Calculated properties

Compound & Symmetry & Theory & Result \\
\hline
perovskite CrGdO$_3$ & - & r2SCAN+U & mean Bader charge (Gd) 2.16 e; mean Bader charge (Cr) 1.85 e; mean Bader charge (O) -1.34 e \\
Ga$_2$Au$_2$ZrHf & P-6m2 & DFT (r2SCAN) & reflectance (450 nm) 52 %; reflectance (550 nm) 54 %; reflectance (633 nm) 54 %; reflectance (650 nm) 53 % \\